Relaxed structures from a DFT study of a Ga vacancy near the interface of pseudomorphic Al0.25Ga0.75N on GaN(0001)

They can include metastable forms and reference structures, such as a clean host or a free molecule. Learned potentials proposed many of the starting structures, and made any amorphous part.

A periodic cell (Al40Ga279N320, charge -1, net moment 2 μB), relaxed in HSE06:
639
Lattice="12.7344 11.0283 0 -12.7344 11.0283 0 0 0 25.7721" pbc="T T T"
N -0.001 1.838 0.715
N -4.778 4.594 0.714
N -1.593 4.595 0.715
N 1.589 4.594 0.701
N 4.777 4.595 0.708
N -6.368 7.351 0.67
N -3.186 7.355 0.714
N -0.002 7.354 0.666
N 3.183 7.356 0.708
N 6.367 7.353 0.667
N -11.142 10.106 0.715
N -7.962 10.107 0.714
N -4.775 10.109 0.714
N -1.596 10.11 0.713
N 1.593 10.11 0.711
N 4.773 10.109 0.711
N 7.961 10.109 0.713
N 11.14 10.107 0.714
N -9.551 12.865 0.666
N -6.368 12.869 0.711
N -3.185 12.867 0.669
N -0.001 12.869 0.713
N 3.183 12.867 0.668
N 6.367 12.869 0.713
N 9.55 12.866 0.669
N -4.778 15.623 0.712
N -1.59 15.623 0.714
N 1.589 15.622 0.714
N 4.776 15.622 0.714
N -3.184 18.383 0.713
N -0.001 18.38 0.67
N 3.183 18.381 0.714
Ga -3.185 3.671 1.336
Ga 0.002 3.678 1.342
Ga 3.182 3.672 1.326
Ga -4.781 6.436 1.336
Ga -1.587 6.438 1.334
Ga 1.587 6.436 1.326
Ga 4.778 6.436 1.329
Ga -9.551 9.189 1.349
Ga -6.368 9.185 1.335
Ga -3.185 9.192 1.348
Ga -0.001 9.186 1.332
Ga 3.183 9.19 1.344
Ga 6.366 9.185 1.333
Ga 9.55 9.19 1.348
Ga -11.137 11.949 1.334
Ga 1.596 11.95 1.334
Ga 4.77 11.95 1.334
Ga 7.963 11.95 1.335
Ga 11.137 11.949 1.336
Ga -7.964 11.95 1.332
Ga -4.772 11.951 1.334
Ga -1.598 11.951 1.334
Ga -6.369 14.705 1.344
Ga -3.185 14.7 1.334
Ga -0.001 14.704 1.349
Ga 3.183 14.698 1.336
Ga 6.366 14.704 1.349
Ga -4.782 17.464 1.333
Ga -1.588 17.464 1.335
Ga 1.586 17.464 1.336
Ga 4.779 17.464 1.336
Ga -0.001 20.212 1.336
N -3.185 3.674 3.294
N -0.001 3.676 3.297
N 3.182 3.674 3.287
N -4.778 6.434 3.294
N -1.591 6.435 3.292
N 1.589 6.434 3.287
N 4.776 6.435 3.289
N -9.552 9.19 3.302
N -6.368 9.188 3.294
N -3.185 9.191 3.301
N -0.001 9.189 3.291
N 3.183 9.191 3.298
N 6.366 9.189 3.292
N 9.55 9.19 3.301
N -11.141 11.948 3.292
N -7.962 11.948 3.292
N -4.775 11.949 3.293
N -1.595 11.949 3.293
N 1.593 11.949 3.293
N 4.773 11.949 3.293
N 7.96 11.948 3.293
N 11.139 11.948 3.294
N -6.368 14.705 3.299
N -3.185 14.703 3.293
N -0.001 14.705 3.302
N 3.183 14.702 3.294
N 6.366 14.704 3.302
N -4.778 17.463 3.292
N -1.591 17.463 3.294
N 1.589 17.462 3.294
N 4.776 17.462 3.295
N -0.001 20.216 3.294
Ga 0 1.838 3.927
Ga -4.775 4.596 3.931
Ga -1.593 4.596 3.927
Ga 1.592 4.596 3.925
Ga 4.773 4.596 3.925
Ga -6.368 7.352 3.934
Ga -3.184 7.352 3.929
Ga 0 7.352 3.929
Ga 3.182 7.351 3.925
Ga 6.365 7.352 3.93
Ga -11.144 10.11 3.93
Ga -7.959 10.11 3.929
Ga -4.777 10.11 3.929
Ga -1.592 10.11 3.929
Ga 1.59 10.11 3.928
Ga 4.775 10.109 3.928
Ga 7.957 10.11 3.929
Ga 11.142 10.11 3.93
Ga -9.551 12.868 3.929
Ga -6.368 12.866 3.928
Ga -3.185 12.867 3.932
Ga -0.001 12.865 3.93
Ga 3.183 12.866 3.933
Ga 6.366 12.865 3.93
Ga 9.55 12.866 3.934
Ga -4.776 15.624 3.928
Ga -1.594 15.624 3.93
Ga 1.592 15.624 3.931
Ga 4.773 15.624 3.931
Ga -3.185 18.379 3.929
Ga -0.001 18.38 3.934
Ga 3.183 18.379 3.931
N -0.001 1.838 5.884
N -4.776 4.595 5.887
N -1.593 4.595 5.884
N 1.591 4.596 5.882
N 4.774 4.596 5.882
N -6.369 7.352 5.889
N -3.185 7.352 5.886
N -0.001 7.352 5.885
N 3.182 7.352 5.882
N 6.366 7.352 5.886
N -11.144 10.109 5.886
N -7.96 10.109 5.886
N -4.777 10.11 5.886
N -1.593 10.11 5.885
N 1.59 10.11 5.885
N 4.775 10.11 5.885
N 7.957 10.109 5.886
N 11.142 10.109 5.887
N -9.552 12.867 5.885
N -6.368 12.866 5.885
N -3.185 12.866 5.888
N -0.001 12.866 5.886
N 3.183 12.866 5.888
N 6.366 12.866 5.887
N 9.55 12.866 5.888
N -4.776 15.624 5.885
N -1.593 15.623 5.887
N 1.591 15.623 5.888
N 4.774 15.623 5.888
N -3.185 18.38 5.886
N -0.001 18.38 5.889
N 3.182 18.38 5.887
Ga -3.184 3.677 6.523
Ga -0.001 3.677 6.521
Ga 3.182 3.677 6.52
Ga -4.776 6.433 6.524
Ga -1.593 6.433 6.522
Ga 1.591 6.433 6.52
Ga 4.773 6.433 6.52
Ga -9.552 9.191 6.523
Ga -6.368 9.191 6.524
Ga -3.185 9.191 6.523
Ga -0.001 9.191 6.522
Ga 3.182 9.19 6.521
Ga 6.366 9.19 6.523
Ga 9.549 9.19 6.523
Ga -11.144 11.948 6.522
Ga -7.96 11.948 6.522
Ga -4.777 11.948 6.523
Ga -1.593 11.947 6.524
Ga 1.59 11.947 6.523
Ga 4.774 11.946 6.524
Ga 7.957 11.947 6.524
Ga 11.142 11.947 6.523
Ga -6.369 14.705 6.521
Ga -3.185 14.705 6.523
Ga -0.001 14.704 6.524
Ga 3.182 14.704 6.525
Ga 6.366 14.704 6.524
Ga -4.777 17.461 6.523
Ga -1.594 17.461 6.524
Ga 1.591 17.461 6.525
Ga 4.774 17.461 6.525
Ga -0.001 20.219 6.524
N -3.185 3.676 8.478
N -0.001 3.676 8.477
N 3.182 3.677 8.474
N -4.777 6.433 8.478
N -1.593 6.433 8.476
N 1.591 6.433 8.474
N 4.774 6.433 8.474
N -9.552 9.19 8.48
N -6.368 9.191 8.478
N -3.185 9.191 8.48
N -0.001 9.191 8.476
N 3.182 9.19 8.478
N 6.366 9.191 8.477
N 9.549 9.19 8.481
N -11.144 11.947 8.476
N -7.96 11.947 8.476
N -4.777 11.947 8.477
N -1.593 11.947 8.478
N 1.59 11.947 8.478
N 4.774 11.947 8.479
N 7.957 11.947 8.478
N 11.142 11.947 8.477
N -6.369 14.705 8.478
N -3.185 14.705 8.478
N -0.001 14.704 8.482
N 3.182 14.704 8.479
N 6.366 14.704 8.481
N -4.777 17.461 8.477
N -1.594 17.461 8.479
N 1.591 17.461 8.479
N 4.774 17.461 8.479
N -0.001 20.218 8.478
Ga -0.001 1.838 9.116
Ga -4.775 4.596 9.117
Ga -1.593 4.596 9.116
Ga 1.592 4.596 9.115
Ga 4.773 4.596 9.115
Ga -6.368 7.353 9.115
Ga -3.184 7.352 9.116
Ga 0 7.352 9.113
Ga 3.182 7.351 9.115
Ga 6.365 7.352 9.114
Ga -11.145 10.11 9.116
Ga -7.959 10.111 9.117
Ga -4.778 10.111 9.117
Ga -1.592 10.11 9.117
Ga 1.59 10.109 9.117
Ga 4.775 10.109 9.117
Ga 7.956 10.109 9.118
Ga 11.142 10.11 9.117
Ga -9.552 12.867 9.113
Ga -6.369 12.866 9.116
Ga -3.185 12.866 9.115
Ga -0.001 12.864 9.118
Ga 3.182 12.865 9.116
Ga 6.366 12.864 9.118
Ga 9.55 12.866 9.114
Ga -4.777 15.624 9.117
Ga -1.595 15.624 9.118
Ga 1.591 15.623 9.118
Ga 4.773 15.624 9.118
Ga -3.186 18.379 9.118
Ga -0.002 18.38 9.115
Ga 3.182 18.379 9.118
N -0.001 1.836 11.07
N -4.775 4.597 11.072
N -1.595 4.596 11.07
N 1.593 4.597 11.067
N 4.772 4.597 11.068
N 3.182 7.35 11.068
N -6.369 7.352 11.068
N -3.186 7.351 11.07
N -0.001 7.353 11.062
N 6.366 7.352 11.065
N -11.146 10.109 11.07
N -7.958 10.111 11.071
N -4.78 10.112 11.072
N -1.591 10.111 11.072
N 1.588 10.11 11.07
N 4.776 10.11 11.072
N 7.955 10.11 11.073
N 11.143 10.11 11.072
N -9.551 12.867 11.062
N -6.369 12.864 11.07
N -3.185 12.866 11.068
N -0.001 12.863 11.073
N 3.182 12.865 11.068
N 6.366 12.863 11.073
N 9.549 12.866 11.066
N -4.775 15.625 11.071
N -1.596 15.624 11.073
N 1.593 15.624 11.074
N 4.772 15.624 11.074
N -3.185 18.377 11.073
N -0.002 18.38 11.068
N 3.182 18.377 11.073
Ga -3.184 3.674 11.711
Ga 0.002 3.678 11.702
Ga 3.182 3.675 11.714
Ga -4.778 6.435 11.713
Ga -1.59 6.436 11.71
Ga 1.589 6.434 11.714
Ga 4.774 6.434 11.715
Ga -9.552 9.191 11.702
Ga -6.369 9.189 11.714
Ga -3.185 9.191 11.702
Ga -0.001 9.187 11.714
Ga 3.181 9.188 11.703
Ga 6.365 9.186 11.714
Ga 9.549 9.19 11.702
Ga -11.14 11.949 11.71
Ga -4.777 11.95 11.715
Ga -1.596 11.948 11.715
Ga 1.592 11.946 11.715
Ga 4.772 11.946 11.714
Ga 7.96 11.948 11.714
Ga 11.14 11.949 11.711
Ga -7.963 11.95 11.713
Ga -6.371 14.705 11.703
Ga -3.187 14.702 11.714
Ga -0.002 14.703 11.703
Ga 3.182 14.701 11.714
Ga 6.367 14.704 11.702
Ga -4.781 17.462 11.714
Ga -1.592 17.462 11.714
Ga 1.588 17.462 11.713
Ga 4.776 17.462 11.713
Ga -0.001 20.216 11.713
N 0.002 3.678 13.647
N -9.552 9.189 13.647
N -3.186 9.192 13.647
N 3.181 9.19 13.646
N 9.55 9.19 13.649
N -6.37 14.704 13.646
N -0.002 14.703 13.649
N 6.366 14.704 13.649
N -3.186 3.64 13.668
N 3.182 3.642 13.664
N -4.807 6.451 13.671
N -1.564 6.454 13.664
N 1.56 6.451 13.664
N 4.804 6.451 13.666
N -6.369 9.156 13.672
N -0.002 9.156 13.669
N 6.366 9.155 13.671
N -11.112 11.962 13.664
N -7.991 11.965 13.669
N -4.749 11.966 13.672
N -1.625 11.965 13.672
N 1.62 11.963 13.673
N 4.744 11.964 13.672
N 7.989 11.965 13.673
N 11.11 11.963 13.668
N -3.186 14.67 13.672
N 3.182 14.668 13.673
N -4.808 17.479 13.671
N -1.563 17.478 13.672
N 1.56 17.478 13.672
N 4.804 17.478 13.672
N -0.001 20.183 13.672
Ga 0.003 1.838 14.281
Ga -4.777 4.595 14.29
Ga -1.591 4.599 14.281
Ga 1.598 4.6 14.305
Ga 4.771 4.595 14.302
Al -6.368 7.353 14.277
Ga -3.183 7.356 14.292
Al 0.002 7.35 14.281
Ga 3.18 7.35 14.302
Al 6.362 7.35 14.279
Ga -11.141 10.11 14.291
Ga -7.962 10.112 14.294
Ga -4.776 10.11 14.292
Ga -1.593 10.107 14.294
Ga 1.592 10.103 14.297
Ga 4.77 10.104 14.294
Ga 7.958 10.107 14.292
Ga 11.14 10.108 14.291
Al -9.552 12.871 14.281
Ga -6.373 12.871 14.297
Al -3.187 12.867 14.278
Ga -0.002 12.866 14.293
Al 3.182 12.863 14.278
Ga 6.366 12.866 14.292
Al 9.552 12.867 14.277
Ga -4.784 15.622 14.294
Ga -1.593 15.621 14.292
Ga 1.588 15.621 14.291
Ga 4.776 15.621 14.291
Ga -3.187 18.381 14.292
Al -0.002 18.38 14.277
Ga 3.183 18.382 14.29
N 0.002 1.866 16.231
N -4.806 4.578 16.246
N -1.567 4.584 16.231
N 1.565 4.581 16.246
N 4.804 4.582 16.239
N -6.369 7.35 16.17
N -3.189 7.391 16.245
N -0.008 7.353 16.161
N 3.185 7.386 16.239
N 6.368 7.355 16.17
N -11.113 10.086 16.245
N -7.991 10.089 16.245
N -4.75 10.094 16.246
N -1.626 10.095 16.246
N 1.62 10.089 16.249
N 4.744 10.092 16.246
N 7.99 10.093 16.247
N 11.113 10.091 16.246
N -9.556 12.861 16.161
N -6.373 12.903 16.249
N -3.188 12.868 16.171
N -0.001 12.901 16.247
N 3.183 12.865 16.172
N 6.368 12.901 16.247
N 9.554 12.868 16.172
N -4.808 15.607 16.245
N -1.562 15.605 16.246
N 1.561 15.604 16.246
N 4.805 15.604 16.246
N -3.184 18.415 16.246
N -0.001 18.378 16.171
N 3.183 18.411 16.245
Ga -3.178 3.673 16.849
Al 0.014 3.685 16.794
Ga -4.782 6.439 16.85
Ga -1.578 6.445 16.848
Al -9.55 9.188 16.846
Al -3.186 9.195 16.847
Al 9.55 9.19 16.845
Ga -11.127 11.954 16.848
Ga 11.143 11.953 16.849
Al -0.002 14.702 16.846
Al 6.368 14.704 16.845
Ga 1.583 17.463 16.85
Ga 4.783 17.464 16.85
Ga 0.001 20.209 16.85
Ga 3.173 3.671 16.927
Ga 1.581 6.429 16.927
Ga 4.773 6.434 16.857
Ga -6.37 9.183 16.851
Ga -0.002 9.17 16.862
Al 3.181 9.178 16.858
Ga 6.364 9.179 16.852
Ga 1.597 11.945 16.854
Ga 4.768 11.948 16.852
Ga -7.979 11.958 16.861
Ga -4.776 11.956 16.854
Ga -1.604 11.952 16.852
Ga 7.969 11.952 16.851
Al -6.381 14.71 16.858
Ga -3.19 14.698 16.852
Ga 3.183 14.692 16.85
Ga -4.789 17.465 16.852
Ga -1.587 17.464 16.85
N -0.211 3.554 18.663
N -9.549 9.175 18.739
N -3.194 9.2 18.739
N 3.201 9.215 18.744
N 9.552 9.189 18.738
N -6.342 14.711 18.744
N 0.001 14.706 18.739
N 6.367 14.706 18.738
N 3.302 3.542 18.789
N -3.189 3.644 18.809
N -4.81 6.451 18.808
N -1.573 6.471 18.807
N 4.811 6.456 18.808
N 1.535 6.607 18.789
N -6.363 9.139 18.807
N -0.032 9.193 18.815
N 6.373 9.157 18.809
N -11.102 11.944 18.807
N -7.976 11.92 18.814
N -4.745 11.968 18.81
N -1.633 11.983 18.808
N 1.624 11.971 18.809
N 4.75 11.976 18.809
N 7.998 11.969 18.809
N 11.114 11.956 18.809
N -3.178 14.674 18.808
N 3.184 14.667 18.808
N -4.805 17.486 18.809
N -1.559 17.48 18.808
N 1.558 17.475 18.808
N 4.807 17.475 18.808
N 0.001 20.174 18.808
Ga 0.03 1.805 19.428
Ga -4.786 4.594 19.41
Ga -1.605 4.638 19.428
Ga 4.736 4.577 19.391
Al -6.367 7.347 19.41
Ga 3.147 7.332 19.391
Al 6.357 7.349 19.407
Ga -3.188 7.373 19.41
Al 0.015 7.366 19.4
Ga -11.129 10.095 19.41
Ga -7.959 10.088 19.412
Ga -4.776 10.111 19.409
Ga -1.611 10.124 19.412
Ga 1.598 10.094 19.401
Ga 4.77 10.108 19.409
Ga 7.967 10.105 19.409
Ga 11.137 10.097 19.409
Al -9.534 12.875 19.401
Ga -6.381 12.883 19.401
Al -3.191 12.875 19.409
Ga -0.001 12.873 19.409
Al 3.184 12.864 19.408
Ga 6.371 12.876 19.41
Al 9.559 12.87 19.408
Ga -4.784 15.623 19.41
Ga -1.584 15.619 19.41
Ga 1.585 15.616 19.41
Ga 4.781 15.616 19.41
Ga -3.186 18.387 19.41
Al 0 18.376 19.41
Ga 3.183 18.381 19.411
N -6.369 7.348 21.302
N -0.017 7.37 21.306
N 6.37 7.356 21.302
N -9.546 12.844 21.306
N -3.187 12.871 21.302
N 3.185 12.868 21.301
N 9.553 12.867 21.301
N 0 18.378 21.301
N 0 1.863 21.376
N -4.811 4.578 21.37
N -1.57 4.583 21.376
N 4.82 4.582 21.37
N -3.189 7.394 21.373
N 3.193 7.402 21.37
N -11.11 10.084 21.372
N -7.99 10.077 21.375
N -4.748 10.092 21.371
N -1.635 10.102 21.375
N 1.623 10.094 21.369
N 4.749 10.098 21.372
N 7.995 10.092 21.37
N 11.111 10.085 21.37
N -6.369 12.903 21.37
N -0.001 12.906 21.37
N 6.37 12.906 21.37
N -4.801 15.609 21.373
N -1.557 15.606 21.371
N 1.56 15.603 21.371
N 4.807 15.603 21.371
N -3.182 18.418 21.371
N 3.183 18.412 21.372
N 1.557 4.576 21.613
Ga 3.223 3.646 21.937
Ga 1.585 6.485 21.937
Ga -3.193 3.668 21.973
Al -0.045 3.65 21.981
Ga -4.783 6.439 21.973
Ga -1.584 6.45 21.976
Ga 4.779 6.437 21.961
Al -9.55 9.185 21.975
Ga -6.367 9.178 21.973
Al -3.188 9.195 21.974
Ga -0.007 9.194 21.967
Al 3.187 9.195 21.964
Ga 6.367 9.182 21.969
Al 9.55 9.188 21.973
Ga -11.125 11.946 21.976
Ga -7.961 11.942 21.968
Ga 11.131 11.942 21.973
Ga -4.772 11.955 21.968
Ga -1.604 11.958 21.972
Ga 1.598 11.951 21.967
Ga 4.77 11.953 21.971
Ga 7.967 11.951 21.97
Al -6.365 14.708 21.964
Ga -3.184 14.699 21.971
Al 0 14.704 21.973
Ga 3.183 14.694 21.972
Al 6.366 14.705 21.974
Ga -4.785 17.467 21.97
Ga -1.585 17.465 21.971
Ga 1.584 17.463 21.972
Ga 4.782 17.463 21.973
Ga 0.002 20.206 21.972
N -3.187 3.636 23.931
N 3.19 3.631 23.924
N -0.013 3.669 23.875
N -4.811 6.452 23.932
N -1.561 6.455 23.935
N 1.555 6.463 23.923
N 4.811 6.455 23.928
N -6.367 9.148 23.933
N -9.552 9.187 23.87
N -3.186 9.192 23.87
N -0.003 9.157 23.93
N 3.184 9.196 23.865
N 6.368 9.153 23.93
N 9.55 9.19 23.868
N -11.109 11.963 23.935
N -7.991 11.962 23.931
N -4.741 11.967 23.93
N -1.627 11.971 23.932
N 1.626 11.97 23.929
N 4.742 11.97 23.931
N 7.993 11.968 23.93
N 11.106 11.964 23.931
N -6.364 14.704 23.865
N -3.183 14.666 23.931
N 0 14.705 23.868
N 3.183 14.666 23.931
N 6.366 14.705 23.869
N -4.809 17.483 23.931
N -1.558 17.481 23.931
N 1.557 17.48 23.931
N 4.809 17.48 23.932
N -0.001 20.177 23.931
Ga 0 1.836 24.534
Ga -4.782 4.593 24.532
Ga -1.594 4.597 24.534
Ga 1.591 4.596 24.509
Ga 4.78 4.594 24.52
Al -6.368 7.351 24.541
Ga -3.186 7.36 24.532
Al 0 7.357 24.535
Ga 3.184 7.359 24.52
Al 6.365 7.353 24.536
Ga -11.138 10.104 24.532
Ga -7.963 10.105 24.53
Ga -4.773 10.109 24.53
Ga -1.598 10.11 24.529
Ga 1.596 10.108 24.526
Ga 4.77 10.108 24.527
Ga 7.962 10.107 24.529
Ga 11.137 10.104 24.531
Al -9.548 12.865 24.535
Ga -6.368 12.872 24.526
Al -3.185 12.868 24.539
Ga 0 12.872 24.529
Al 3.183 12.867 24.539
Ga 6.367 12.871 24.53
Al 9.55 12.866 24.54
Ga -4.781 15.622 24.527
Ga -1.588 15.621 24.53
Ga 1.587 15.62 24.531
Ga 4.778 15.62 24.531
Ga -3.185 18.385 24.53
Al -0.001 18.379 24.541
Ga 3.183 18.384 24.532
